formula	space group	system	functional	result
α-WP2	-	Cd_W, site fraction 1/12	DFT-r2SCAN	DOS within ~0.4 eV of EF 0.295 states/eV per atom
PaO2 (111) surface	Fm-3m	thickness t = 12.5 Å	DFT-HSE06	DOS within ~0.2 eV of EF 0.565 states/eV per atom